Calculations on Ag1 I5 Na4 (R-3m, no. 166) with r2SCAN meta-GGA yield an average volume per atom of 32 Å³ per atom.